Simulation summary

| compound | symmetry | theory | remark | result |
|---|---|---|---|---|
| Ca8PdIn2 | C2/m | DFT-r2SCAN | - | resistivity times mean free path along worst axis 41.6 ×10⁻¹⁶ Ω m² |
| Y2MgZn16 | R3m | DFT-r2SCAN | - | reflectance (450 nm) 68 %; reflectance (550 nm) 62 %; reflectance (633 nm) 60 %; reflectance (650 nm) 59 % |
| Ca2InS4 | P-1 | DFT-r2SCAN | - | energy of formation -1.6 eV per atom |
| ZnAlSb2 | I-42d | r²SCAN+rVV10 | - | states at Fermi level with spin-orbit coupling 0.51 per eV per atom |
| Y2Pt4In3Si | P-4m2 | DFT-r2SCAN | - | width of hyperbolic range 0.00 eV; mean interband ε2 from 800 to 2500 nm 40 |
| Cm2GeBr2 | P-3m1 | r²SCAN+rVV10 | - | sizes of spin moments (with spin-orbit coupling, Cm) 6.64 μB |
| GeTaF7 | P21 | r²SCAN+rVV10 | - | electron mass within layers 10 m_e; electron density of states mass 9.1 m_e; effective density of conduction states at 300 K 6.9e+20 per cm³; distance to the next conduction band 0.00 eV; hole mass 5.0 m_e; hole mass within layers 6.0 m_e |
| FePtAl | Cmcm | DFT-r2SCAN | - | unscreened plasma energy of free electrons 5.47 eV; least unscreened plasma energy over polarisations 3.91 eV; lowest plasmon 19.85 eV; plasmonic quality −ε1/ε2 at 633 nm 0.39; sunlight absorbed by an opaque piece 39 %; daylight through a 10 nm film 31 % |
| La3Co2Ga2N3 | I4/mmm | DFT-r2SCAN | - | volume 17 Å³ per atom |
| NaPuO(AsO4) | C2/c | DFT-r2SCAN | - | volume 15 Å³ per atom |
| La2AuZn4Al3 | P-4m2 | DFT-r2SCAN | - | interband ε2 (0.5 eV) 67; interband ε2 (0.75 eV) 36; interband ε2 (1 eV) 25; interband ε2 (1.25 eV) 24; interband ε2 (1.5 eV) 23; interband ε2 (2 eV) 21 |
| Ca2Pt4Zn3In | P-4m2 | DFT-r2SCAN | - | electrons per atom (filled shells, In 5p) 2.5; band centre from the Fermi level (filled shells, In 5p) -3.62 eV |
| CaYMgZn | F-43m | DFT-r2SCAN | - | states at the Fermi level per eV per atom of its element (Ca 3d) 0.58; states at the Fermi level per eV per atom of its element (Y 4d) 1.33; states at the Fermi level per eV per atom of its element (Zn 3d) 0.010 |
| K3Pb2NpTe6 | C2/m | r²SCAN+rVV10 | metallic, and in good metals electrons carry most of the heat | bulk over shear modulus 2.03; longitudinal sound speed 2.84 km/s; transverse sound speed 1.55 km/s; mean sound speed 1.72 km/s; Debye temperature 155 K; minimum lattice thermal conductivity 0.30 W/(m K) |
| RbKUO4 | I4mm | DFT-r2SCAN | - | electrons per atom (filled shells, Rb 4p) 5.9; band centre from the valence band top (filled shells, Rb 4p) -9.53 eV; electrons per atom (filled shells, K 3p) 6.0; band centre from the valence band top (filled shells, K 3p) -12.53 eV; electrons per atom (filled shells, U 6d) 1.7; band centre from the valence band top (filled shells, U 6d) -3.15 eV |
| Pt3GaB | P21/m | DFT-r2SCAN | - | resistivity times mean free path along worst axis 30.1 ×10⁻¹⁶ Ω m² |
| Na2CeI6 | R-3 | r²SCAN+rVV10 | - | distance to the next valence band 0.02 eV |
| CaMg6Si2 | P4/mmm | DFT-r2SCAN | - | width of hyperbolic range 0.00 eV; mean interband ε2 from 800 to 2500 nm 31 |
| Nb3N2 | R-3c | DFT-r2SCAN | metallic, and in good metals electrons carry most of the heat | electronic thermal conductivity by Wiedemann Franz at 300 K 16 W/(m K); bulk over shear modulus 2.22; longitudinal sound speed 7.49 km/s; transverse sound speed 3.98 km/s; mean sound speed 4.44 km/s; Debye temperature 571 K; minimum lattice thermal conductivity 1.6 W/(m K) |
| MnCo2ZnN | P4/mmm | DFT-r2SCAN | - | bulk modulus 178 GPa |
| CaAg3Sn3 | R-3 | DFT-r2SCAN | - | electrons per atom (filled shells, Ag 4d) 9.8; band centre from the Fermi level (filled shells, Ag 4d) -5.14 eV; electrons per atom (filled shells, Sn 5s) 1.6; band centre from the Fermi level (filled shells, Sn 5s) -7.14 eV; electrons per atom (filled shells, Sn 5p) 3.0; band centre from the Fermi level (filled shells, Sn 5p) -2.74 eV |
| Ni2ZrSi | Cmcm | DFT-r2SCAN | - | interband ε2 (3 eV) 14; interband ε2 (5 eV) 8.8 |
| K2FeGeO4 | I-4 | r²SCAN+U shifted to the HSE06 gap | - | refractive index at long wavelengths 1.74; electronic permittivity 3.02; refractive index at 589 nm 1.77; birefringence at long wavelengths 0.004; birefringence at 589 nm 0.008; Abbe number 32 |
| Ru2NbAl | P4/mmm | DFT-r2SCAN | - | electrons per atom (filled shells, Ru 4d) 7.4; band centre from the Fermi level (filled shells, Ru 4d) -3.14 eV; electrons per atom (filled shells, Nb 4d) 3.9; band centre from the Fermi level (filled shells, Nb 4d) -3.68 eV; electrons per atom (filled shells, Al 3p) 2.1; band centre from the Fermi level (filled shells, Al 3p) -4.08 eV |
| Ca3MgO4 | P4/mmm | r²SCAN shifted to the HSE06 gap | - | refractive index at long wavelengths 1.80; electronic permittivity 3.25; refractive index at 589 nm 1.83; birefringence at long wavelengths 0.005; birefringence at 589 nm 0.005; Abbe number 45 |
| YCu3Ga2 | P6_3/mmc | DFT-r2SCAN | - | mean Bader charge (Y) 1.70 e; mean Bader charge (Cu) -0.34 e; mean Bader charge (Ga) -0.34 e |
| ordered SrMg1.5Cd0.5 | R-3m | DFT-r2SCAN | - | width of hyperbolic range 0.00 eV; mean interband ε2 from 800 to 2500 nm 35 |
| SrPt2Zn5 | Immm | DFT-r2SCAN | - | colour CIELAB (L*) 87; colour CIELAB (a*) -2; colour CIELAB (b*) 4; colour CIELAB (C*) 5 |
| KCaBO3 | P6_3/mmc | DFT-r2SCAN | - | energy of formation -2.8 eV per atom |
| Rb4Nb2OS10 | Pca2_1 | r²SCAN+rVV10 | - | elastic constant (C44) 8.6 GPa; elastic constant (C55) 9.8 GPa; elastic constant (C66) 10.9 GPa |
| Ra2CmTaO6 | Fm-3m | DFT-r2SCAN | - | energy of formation -3.3 eV per atom |
| Ba3Ir2NbO9 | P6_3/mmc | DFT-r2SCAN | - | mean Bader basin volume (Ba) 21.6 Å³; mean Bader basin volume (Ir) 12.2 Å³; mean Bader basin volume (Nb) 8.9 Å³; mean Bader basin volume (O) 12.0 Å³ |